elementary step *Zn(acac) → *Zn + *acac over Ru(0001), acac: acetylacetonate by RPBE//rev-vdW-DF2 (remark: the saddle has no imaginary mode on a rigid slab) -> activation barrier relative to the adsorbed reactant 0.03 eV
surface reaction CH₂C_ads → CH₂_ads + C_ads over Mo(110) by optB88-vdW//rev-vdW-DF2 (remark: the same calculation in rev-vdW-DF2 missed its lab check) -> activation barrier relative to the adsorbed reactant 1.21 eV
dissociation step *SiF₂CH₃ → *CH₃ + *SiF₂ on the (111) facet of Ir by r2SCAN+rVV10//rev-vdW-DF2 (remark: the same calculation in rev-vdW-DF2 missed its lab check) -> activation barrier relative to the adsorbed reactant 0.32 eV
the reaction AlH3* → AlH2* + H* on Al-terminated γ-TiAl(110) by RPBE//rev-vdW-DF2 -> activation barrier relative to the adsorbed reactant 0.01 eV, saddle-point energy with respect to the gaseous reactant -1.57 eV
the reaction CHNH2* → CHNH* + H* on Si-terminated Mo3Si(110) by rev-vdW-DF2 (remark: this method missed its lab check) -> activation barrier relative to the adsorbed reactant 1.18 eV
the reaction SiHOC(CH3)(CHC(CH3)(O))* → acac* + SiH* on Si-terminated PtSi(011) (axes b < a < c), acac: acetylacetonate by r2SCAN+rVV10//rev-vdW-DF2 (remark: the same calculation in rev-vdW-DF2 missed its lab check; a much lower path may exist) -> activation barrier relative to the adsorbed reactant 1.77 eV
dissociation step *CH₂N(CH₂)CHC(CH₂)O → *CH₂NCHC(CH₂)O + *CH₂ on the (111) facet of Cu by rev-vdW-DF2 (remark: this method missed its lab check) -> activation barrier relative to the adsorbed reactant 1.49 eV
reaction Rh(CH3CH(CH2)CH3)(PF3)2* → Rh(CH3C(CH2)CH3)(PF3)2* + H* on Al/Rh-terminated RhAl(110) by RPBE//rev-vdW-DF2 (remark: further bonds break past the saddle) -> activation barrier relative to the adsorbed reactant 0.58 eV
reaction cyclo[CH2CH2CHCHCH]* → CpH* + H* on Si-terminated hexagonal MoSi2(10-11) by optB88-vdW//rev-vdW-DF2 (remark: the same calculation in rev-vdW-DF2 missed its lab check) -> activation barrier relative to the adsorbed reactant 1.04 eV
CHOH* dissociation to HCO* + H* at the (211) surface of rhodium by rev-vdW-DF2 (remark: this method missed its lab check) -> activation barrier relative to the adsorbed reactant 0.64 eV
dissociation of adsorbed SiH₂OCH(CH₃)₂ into SiHOCH(CH₃)₂* and H* on Si-terminated C54 TiSi₂(111) by RPBE//rev-vdW-DF2 -> activation barrier relative to the adsorbed reactant 0.44 eV
cyclo[CH(SiH)CHCHCHCH](a) → cyclo[CH(Si)CHCHCHCH](a) + H(a) step on a TaSi₂(10-12) slab with Si termination by RPBE//rev-vdW-DF2 -> activation barrier relative to the adsorbed reactant 0.02 eV
bond-breaking step that turns adsorbed CH₂NCHC into adsorbed CHNCHC plus hydrogen adatom on Co/Si-terminated CoSi(100) by rev-vdW-DF2 (remark: this method missed its lab check) -> activation barrier relative to the adsorbed reactant 0.76 eV
splitting of chemisorbed CH₃C(CH₂)NH₂ into adsorbed CH₂C(CH₂)NH₂ and a hydrogen adatom on Si-terminated NiSi₂(111) by RPBE//rev-vdW-DF2 -> activation barrier relative to the adsorbed reactant 0.64 eV, saddle-point energy with respect to the gaseous reactant 0.29 eV
the reaction CHOH* → HCO* + H* on Al-terminated θ-CuAl2(001) by RPBE//rev-vdW-DF2 -> activation barrier relative to the adsorbed reactant 0.85 eV
Al(CH₃CH(CH₃)O)(CH₃)* → Al(CH₃)* + CH₃CH(CH₃)O* on the Al-terminated Al₃Ti(110) surface by rev-vdW-DF2 (remark: this method missed its lab check; the saddle has no imaginary mode on a rigid slab) -> activation barrier relative to the adsorbed reactant 0.53 eV